Calculated properties

Calculations on a vacancy of B in h-BN in P63/mmc (at the measured lattice, charge 0, spin 1/2, about C2v symmetry) with PBEsol on HSE06 geometries (remark: may be spin-contaminated) yield a net spin on all the B atoms of 0.03 electrons and a net spin on all the N atoms of 0.97 electrons.